First-principles data

amorphous InGaZnO4, hydroxyl's O at interstitial H (charge +1) by r2SCAN (remark: such values missed their lab check; a learned potential made the glass; some sites aren't minima in HSE06; some sites include a lasting rearrangement of the glass) → mean abs(C_Q) of ¹⁷O over 66 sites 5.61 MHz, minimum magnitude of the ¹⁷O quadrupolar coupling constant C_Q over 66 sites 3.66 MHz, upper end of the range of ¹⁷O C_Q magnitudes across 66 sites 7.81 MHz, spread (1 s.d.) in the absolute value of the nuclear quadrupole coupling constant C_Q of ¹⁷O among 66 sites 0.94 MHz